Calculations on the reaction Si-O + HBr → Si-Br + H-O of one molecule with one Si-O bond in borophosphosilicate glass with three B and two P to 14 Si (modelled as Si28B6P4O75) (at one 1.6 Å bond picked for a low product, with the attacked Si bonded to 4 O, and the leaving O to 1 B and 1 Si at an angle of 140° to the bond) with r²SCAN+rVV10 (remark: barely checked against measurements; the glass is a bond-switching model; probably about 0.2 eV too low, to judge by coupled cluster on molecules) yield a reaction barrier measured from the free molecule and the empty glass of 1.49 eV and a transition-state energy above the molecule's lowest state beside the bond of 1.79 eV. Calculations on the reaction Si-O + H2S → Si-SH + H-O of one molecule with one Si-O bond in porous organosilicate glass (SiCOH) with two methyl groups to three Si (modelled as Si27C18O45H54) (mean over 3 typical bonds) with r²SCAN on r²SCAN+rVV10 geometries (remark: barely checked against measurements; the glass is a bond-switching model; probably about 0.2 eV too low, to judge by coupled cluster on molecules) yield a reaction barrier measured from the free molecule and the empty glass of 2.06 eV and a transition-state energy above the molecule's lowest state beside the bond of 2.24 eV. Calculations on the reaction Se-Se + HBr → Se-Br + H-Se of one molecule with one Se-Se bond in a-GeSe2 (at one 2.41 Å bond picked for a low transition state, with the attacked Se bonded to 1 Ge and 1 Se, and the leaving Se to 1 Ge and 1 Se at an angle of 86° to the bond) with r²SCAN on r²SCAN+rVV10 geometries (remark: barely checked against measurements; a learned potential made the glass; probably about 0.2 eV too low, to judge by coupled cluster on molecules) yield a reaction barrier measured from the free molecule and the empty glass of 1.05 eV and a transition-state energy above the molecule's lowest state beside the bond of 1.04 eV. Calculations on the reaction B-N + HBr → B-Br + H-N of one molecule with one B-N bond in amorphous sp²-bonded BN (mean over 2 typical bonds) with rev-vdW-DF2 on r²SCAN+rVV10 geometries (remark: barely checked against measurements; the glass is a bond-switching model; probably about 0.2 eV too low, to judge by coupled cluster on molecules; many such bonds gave no path; the molecule may have easier ways to react) yield a reaction barrier measured from the free molecule and the empty glass of 2.35 eV and a transition-state energy above the molecule's lowest state beside the bond of 2.10 eV. With r²SCAN+rVV10, we obtain for the reaction O-W(NtBu)2(NMe2)* + NH3 → O-W(NtBu)(NH2)(NHtBu)(NMe2)* (addition across a double bond; following O-H* + W(NtBu)2(NMe2)2 → O-W(NtBu)2(NMe2)* + HNMe2; the grafted W is bonded to one O of the surface) on (101) surface of α-cristobalite SiO2 with 4.9 Q³ silanols per nm² (computational cell spanning 1.63 nm^2) (remark: not checked against measurements) a transition state energy E_TS referenced to the non-interacting reactants of 0.84 eV and a reverse activation energy of 0.71 eV. With r²SCAN+rVV10, we obtain for the reaction SiH2(g) + H* → SiH3* (insertion in a surface bond) at a surface N atom on H-covered GaN(000-1) (H on three top atoms in four, 1.05 nm² cell) (remark: not checked against measurements; a structure isn't fully relaxed) a relative energy of the transition state (zero = separated reactants) of 0.10 eV. Calculations on the reaction Si-O + HF → Si-F + H-O of one molecule with one Si-O bond in a-Y2Si2O7 (single typical site: bond length 1.67 Å, Si under attack with 4 O neighbors, departing O with 2 Si neighbors and a bond angle of 123°) with rev-vdW-DF2 on r²SCAN+rVV10 geometries (remark: barely checked against measurements; a learned potential made the glass; other bonds change too; probably about 0.2 eV too low, to judge by coupled cluster on molecules; the search is unsure in glasses with a metal; the highest of 2 saddles; the H passes by way of another atom; a higher saddle may lie on the way) yield a reaction barrier measured from the free molecule and the empty glass of 1.52 eV and a transition-state energy above the molecule's lowest state beside the bond of 2.42 eV. With r²SCAN+rVV10, we obtain for the reaction Ge-S + H2 → Ge-H + H-S of one molecule with one Ge-S bond in amorphous GeS2 (at one 2.33 Å bond picked for a low transition state, with the attacked Ge bonded to 4 S, and the leaving S to 3 Ge at angles of 76° and 81° to the bond) (remark: barely checked against measurements; a learned potential made the glass; probably about 0.2 eV too low, to judge by coupled cluster on molecules; a higher saddle may lie on the way) a reaction barrier measured from the free molecule and the empty glass of 0.58 eV and a transition-state energy above the molecule's lowest state beside the bond of 0.62 eV. Calculations on the reaction Zn-O + H2 → Zn-H + H-O of one molecule with one Zn-O bond in amorphous ZnSnO3 (at one 2.07 Å bond picked as typical, with the attacked Zn bonded to 4 O, and the leaving O to 3 Zn and 1 Sn at angles of 80°, 109° and 125° to the bond) with PBE0-D3(BJ) on r²SCAN+rVV10 geometries (remark: barely checked against measurements; a learned potential made the glass; other bonds change too; probably about 0.2 eV too low, to judge by coupled cluster on molecules; the search is unsure in glasses with a metal; reducing the cations instead may be far more favourable; the energy may include a settling of the glass; a higher saddle may lie on the way) yield a reaction barrier measured from the free molecule and the empty glass of 1.75 eV. With r²SCAN+rVV10, we obtain for the reaction Si-O + CH3OH → Si-OCH3 + H-O of one molecule with one Si-O bond in amorphous SiOCN with 11% H (modelled as Si40O40N18C10H14) (at one 1.63 Å bond picked for a low transition state, with the attacked Si bonded to 4 O, and the leaving O to 2 Si at an angle of 144° to the bond) (remark: barely checked against measurements; the glass is a bond-switching model; probably about 0.2 eV too low, to judge by coupled cluster on molecules) a reaction barrier measured from the free molecule and the empty glass of 0.00 eV and a transition-state energy above the molecule's lowest state beside the bond of 0.81 eV. With r²SCAN+rVV10, we obtain for the reaction W-O + H2S → W-SH + H-O of one molecule with one W-O bond in a-WO3 (at one 1.7 Å bond picked for a low product, with the attacked W bonded to 4 O, and the leaving O to 1 W) (remark: barely checked against measurements; a learned potential made the glass; its cells are open ones, with large voids; probably about 0.2 eV too low, to judge by coupled cluster on molecules; the search is unsure in glasses with a metal; the attacked bond doesn't fully break) a reaction barrier measured from the free molecule and the empty glass of 0.44 eV. With rev-vdW-DF2 on r²SCAN+rVV10 geometries, we obtain for the reaction Ge-Ge + H2 → Ge-H + H-Ge of one molecule with one Ge-Ge bond in amorphous GeSe (at one 2.72 Å bond picked as typical, with the attacked Ge bonded to 2 Se and 1 Ge, and the leaving Ge to 2 Se and 2 Ge at angles of 114°, 115° and 127° to the bond) (remark: barely checked against measurements; a learned potential made the glass; probably about 0.2 eV too low, to judge by coupled cluster on molecules) a reaction barrier measured from the free molecule and the empty glass of 1.13 eV and a transition-state energy above the molecule's lowest state beside the bond of 1.09 eV. Calculations on the reaction Si-O + CH3OH → Si-OCH3 + H-O of one molecule with one Si-O bond in phosphorus-doped oxide (PSG) with 1 P per 8 Si (Si32P4O74 cell) (for cleavage of one 1.63 Å bond chosen for its low transition- and final-state energies, with attack on Si bound to 4 O and the leaving O bridging 2 Si at 126°) with PBE0-D3(BJ) on r²SCAN+rVV10 geometries (remark: barely checked against measurements; the glass is a bond-switching model; probably about 0.2 eV too low, to judge by coupled cluster on molecules) yield a reaction barrier measured from the free molecule and the empty glass of 0.30 eV and a transition-state energy above the molecule's lowest state beside the bond of 0.72 eV. With r²SCAN+rVV10, we obtain for the reaction Si-CH3 + CH3OH → Si-OCH3 + CH4 of one molecule with one Si-CH3 bond in hydrogenated amorphous silicon carbide (a-SiC:H, 42 at.% H, Si40C44H60 cell) (attack at Si in 4-fold C coordination, breaking a typical 1.89 Å bond to C, which has 3 H and 1 Si nearest neighbors and bond angles of 111°, 111° and 112° with that bond) (remark: barely checked against measurements; the glass is a bond-switching model; probably about 0.2 eV too low, to judge by coupled cluster on molecules) a reaction barrier measured from the free molecule and the empty glass of 2.63 eV and a transition-state energy above the molecule's lowest state beside the bond of 2.17 eV. With r²SCAN+rVV10, we obtain for the reaction Ti-O + H2 → Ti-H + H-O of one molecule with one Ti-O bond in a-SrTiO3 (mean value for 3 representative bonds) (remark: barely checked against measurements; a learned potential made the glass; probably about 0.2 eV too low, to judge by coupled cluster on molecules; the search is unsure in glasses with a metal; reducing the cations instead may be far more favourable; at some sites the attacked bond doesn't fully break) a reaction barrier measured from the free molecule and the empty glass of 1.70 eV. Calculations on the reaction Si-O + H2 → Si-H + H-O of one molecule with one Si-O bond in a-MgSiO3 (one site selected for a low-lying product, d(Si–O) = 1.62 Å, attacked Si with 4 O neighbors, leaving O with 1 Si and 2 Mg, ∠ at O = 91° and 170° from this bond) with r²SCAN on r²SCAN+rVV10 geometries (remark: barely checked against measurements; a learned potential made the glass; other bonds change too; probably about 0.2 eV too low, to judge by coupled cluster on molecules; the search is unsure in glasses with a metal) yield a reaction barrier measured from the free molecule and the empty glass of 2.67 eV. Calculations on the reaction Si-N + HBr → Si-Br + H-N of one molecule with one Si-N bond in silicon-rich a-SiN:H ([H] = 13 at.%, cell composition Si52N56H16) (at one 1.74 Å bond picked for a low transition state and for a low product, with the attacked Si bonded to 2 N and 2 Si, and the leaving N to 1 H and 2 Si at angles of 113° and 138° to the bond) with rev-vdW-DF2 on r²SCAN+rVV10 geometries (remark: barely checked against measurements; the glass is a bond-switching model; probably about 0.2 eV too low, to judge by coupled cluster on molecules; the attacked bond doesn't fully break) yield a reaction barrier measured from the free molecule and the empty glass of -0.10 eV and a transition-state energy above the molecule's lowest state beside the bond of 0.21 eV. With r²SCAN on r²SCAN+rVV10 geometries, we obtain for the reaction Si-C + CH3OH → Si-OCH3 + H-C of one molecule with one Si-C bond in OSG network (SiCOH) of composition Si32C16O48H32 whose bridging units are 25% CH2 (lowest among the bonds of this kind examined) (remark: barely checked against measurements; the glass is a bond-switching model; probably about 0.2 eV too low, to judge by coupled cluster on molecules) a reaction barrier measured from the free molecule and the empty glass of 1.57 eV. Calculations on the reaction Nb-O + H2 → Nb-H + H-O of one molecule with one Nb-O bond in a-Nb2O5 (breaking one 3.99 Å bond, chosen for its low saddle-point energy, between an attacked Nb with 6 O ligands and a leaving O linking 2 Nb at 55° and 167° to the bond) with r²SCAN+rVV10 (remark: barely checked against measurements; a learned potential made the glass; other bonds change too; probably about 0.2 eV too low, to judge by coupled cluster on molecules; the search is unsure in glasses with a metal; reducing the cations instead may be far more favourable; the attacked bond doesn't fully break; counted from a lower form of the glass) yield a reaction barrier measured from the free molecule and the empty glass of 0.63 eV.